formula; space group; theory; lowest exciton binding energy including phonon screening [eV]; phonon-screened radius of the lowest exciton [angstrom]; relative lowering of the binding energy E_b of the lowest-lying exciton, direct or indirect, by lattice polarization [%]; energy below which phonons contribute 90% of the ionic screening [meV]
NbSe₄Tl₃; I-43m; r²SCAN+rVV10; 0.0546; 9.6; 48; 13
Cs₆MgS₄; P6₃mc; r²SCAN+rVV10; 0.2545; 5.3; 36; 39